DFT results

1. InGaZnO₄ (amorphous, quench rate = 270 K/ps), O atom (bonded to 3 In and 1 Zn; to 3 In and 2 Zn without the defect; 3.17 Å from the defect) at interstitial H (charge -1; as a hydroxyl; nearest metals Zn at 2.2 Å, Zn at 2.3 Å, In at 2.5 Å, In at 2.6 Å and In at 2.7 Å): DFT-r2SCAN (remark: such values missed their lab check; a learned potential made the glass; metals trap two of the electrons, and in HSE06 such forms are almost never as stable as charge +1; includes a lasting rearrangement of the glass) quadrupole coupling C_Q of ¹⁷O 1.90 MHz, field-gradient asymmetry η 0.52